Calculated properties

## Mg₄STe₃ (P3m1), substitutional Bi impurity at the Te site (Bi(Te)) (site 2 of 3), 1 in every 12 substituted
PBE results
cell length a: 4.450 angstrom
length of lattice vector c: 14.71 angstrom
mean dopant-site bond length (CN = 4): 2.866 angstrom
relative change in volume per atom: 0.502 %